Computed values

Calculations on Al2AsSb (R3m, no. 160) with PBEsol yield a volume of 26.1 Å³ per atom. With PBEsol, we obtain for Pd6GeSi2 (P-62m) (+3% biaxial strain in the (0001) plane, other dimensions held) a mean density of states in a window of roughly ±0.2 eV centred on E_F of 0.217 states/eV per atom and a mean in-plane normal stress in the tension-positive convention of 11.00 GPa.